Calculated properties

Within r2SCAN meta-GGA, a neutral vacant zinc site in BaSr2Zn intermetallic (space group C2/m, No. 12) (pure-element reservoirs, 32-atom supercell) is found to have a defect formation enthalpy ΔHf of 0.71 eV.

The (10-10) face of Y2Zn6Ge3 (yttrium zinc germanide) (space group P-62m, No. 189) (t_film = 12.9 Å) was studied in r2SCAN meta-GGA, where its electronic density of states near the Fermi level (within about 0.2 eV) equals 0.369 states/eV per atom.

A neutral K vacancy (site 1 of 2) in K2SrThS4 (space group P2/m) (48-atom cell, from the pure elements) was studied in SevenNet-0 (machine-learned potential), where its defect formation enthalpy ΔHf equals 2.19 eV.

Within r2SCAN meta-GGA, the (110) face of PtAg5 intermetallic (space group P4/mmm, No. 123) (t_film = 4.0 Å) (remark: doubtful) is found to have an electronic density of states near the Fermi level (within about 0.2 eV) of 0.407 states/eV per atom.

Within HISS, Li3MoO3F3 (space group R3, No. 146) is found to have a computed width of the largest electronic gap close to EF of 6.352 eV and a computed HOMO-LUMO gap of 6.352 eV.

A neutral vacant palladium site (6-fold site) in Y3Pd4Ga4 intermetallic (space group C2/m, No. 12) (pure-element reservoirs, 33-atom supercell) was studied in BEEF-vdW (remark: doubtful: it includes the strain energy of another functional's geometry), where its defect formation enthalpy ΔHf equals 1.70 eV.

Within PBEsol+DMFT, FeInGaO4 (space group Imma) is found to have a maximum long-time d-shell magnetic moment in the paramagnetic phase of 3.854 Bohr magnetons and a maximum instantaneous local moment of a d shell of 3.875 Bohr magnetons.

Within r2SCAN meta-GGA, molybdenum at the silicon position in wurtz-stannite MgCu2SiS4 (1 of 4 replaced) is found to have a total spin magnetic moment of the cell of 2 Bohr magnetons.

Within GGA-PBEsol, the (001) face of NaP (sodium phosphide) (space group P2_12_12_1, No. 19) (t_film = 15.1 Å) is found to have a γ_surf of 0.33 J m-2.

A sheet of Cu2VS4 (space group P-42m) (1 layer) was studied in HSE06+D3(BJ), where its electronic density of states near the Fermi level (within about 0.2 eV) equals 0.824 states/eV per atom.

Within HSE06 hybrid DFT, BaSrIr2Rh4In8 (space group P2/m) is found to have an atomic volume of 22.1 Å³ per atom.

Within DFT-LDA, Rb2In2As2O (space group C2/m) (remark: doubtful: it includes the strain energy of another functional's geometry) is found to have a formation energy per atom of -0.81 eV per atom.

Ba4SiGe (space group R-3m) was studied in DFT-LDA (remark: doubtful: it includes the strain energy of another functional's geometry), where its formation energy per atom equals -0.36 eV per atom.

Within GGA-PBEsol, Co6Ga4Sn3Ge (space group C2) (remark: doubtful: it relaxed to a cell whose proportions differ from the given one's by over 8%) is found to have a formation energy per atom of -0.18 eV per atom.

Within GGA-PBEsol, a neutral Ta vacancy in Ta3V3Rh2 (space group R32) (32-atom cell) is found to have an electronic density of states near the Fermi level (within about 0.4 eV) of 0.967 states/eV per atom.

Within HSE06 hybrid DFT, yttrium at the calcium position in PbFCl-type CaHCl (space group P4/nmm, No. 129) (1 of 8 replaced) is found to have a computed width of the largest electronic gap close to EF of 4.094 eV, a computed HOMO-LUMO gap of 0.712 eV, a total spin magnetic moment of the cell of 1 Bohr magnetons and a largest local magnetic moment (spin contribution) of 0.240 Bohr magnetons.

Within mBEEF, VGeO4(110) surface (space group I4_1md, No. 109) (t_film = 4.4 Å) is found to have a largest local magnetic moment (spin contribution) of 1.056 Bohr magnetons.

Within DFT-LDA, the (100) face of HgP2 (mercury phosphide) (space group Pna2_1, No. 33) (t_film = 14.7 Å) (remark: doubtful: it includes the strain energy of another functional's geometry) is found to have a γ_surf of 0.60 J m-2.

Within HSE06 hybrid DFT, LaRh2P2 (lanthanum rhodium phosphide) (space group Fmmm, No. 69) is found to have an electronic density of states near the Fermi level (within about 0.4 eV) of 0.284 states/eV per atom.

Ag3Zn3Ga2 intermetallic (space group C2/m, No. 12) was studied in GGA-PBEsol, where its electronic density of states near the Fermi level (within about 0.2 eV) equals 0.272 states/eV per atom.

The (110) face of Hf5Te4 (hafnium telluride) (space group I4/m, No. 87) (t_film = 22.5 Å) was studied in GGA-PBEsol, where its electronic density of states near the Fermi level (within about 0.2 eV) equals 0.522 states/eV per atom.

Within r2SCAN+D3(BJ)-ATM, ordered K0.5Na0.5TlO(010) surface (space group Cm, No. 8) (t_film = 5.3 Å) is found to have a CBM depth below vacuum of 2.43 eV.

The (010) face of EuH2 (europium hydride) (space group Pnma, No. 62) (t_film = 5.4 Å) was studied in GGA-PBEsol, where its distance between the top and bottom atomic planes of the slab equals 4.114 Å and its minimum interatomic distance equals 2.168 Å.

Within GGA-PBEsol, neutral uranium on the sodium site in β2-Na2UF6 (supercell size: 27 atoms) is found to have an average outward displacement of the defect's nearest neighbors of -0.075 Å and a largest host-atom relaxation distance of 0.321 Å.

HfNi7As2 (hafnium nickel arsenide) (space group I4/mmm, No. 139) was studied in r2SCAN meta-GGA, where its a equals 3.698 Å and its lattice parameter c equals 19.03 Å.

Within GLLB-SC, HfZr4PtS12 (hafnium zirconium platinum sulfide) (space group C2/m, No. 12) is found to have a hole conductivity effective mass (directional harmonic mean) of 1.021 m_0.

The (11-20) face of TlCrVI6 (thallium chromium vanadium iodide) (space group P312, No. 149) (t_film = 3.5 Å) was studied in HISS (remark: doubtful: a label or description may not fit the structure that was computed), where its ionisation energy equals 6.94 eV.

Within r2SCAN meta-GGA, the (010) face of Sr4Cu2Al3 intermetallic (space group C2/m, No. 12) (t_film = 4.0 Å) is found to have an electron work function of 2.35 eV.

Tantalum at the niobium position in Nb3Cr3C (niobium chromium carbide) (space group Fd-3m, No. 227) (1 of 12 replaced) was studied in HSE03 (remark: doubtful: the average over energy may be far from the value at the Fermi level itself, and can even change the other way), where its electronic density of states near the Fermi level (within about 0.4 eV) equals 0.425 states/eV per atom.

Cd5BeS3Te3 (space group Cm, No. 8) was studied in rSCAN (remark: doubtful: it includes the strain energy of another functional's geometry), where its formation energy per atom equals -0.66 eV per atom.

The (100) face of LaCuNiGe2 (lanthanum copper nickel germanide) (space group I-4m2, No. 119) (t_film = 8.3 Å) was studied in r2SCAN meta-GGA, where its electron work function equals 3.87 eV.

Within HSE06 hybrid DFT, phosphorus at the arsenic position (site 1 of 3) in In2Ga4As5Sb (space group C2, No. 5) (1 of 10 replaced) (remark: doubtful: it includes the strain energy of another functional's geometry) is found to have a substitution energy E_sub of 0.10 eV.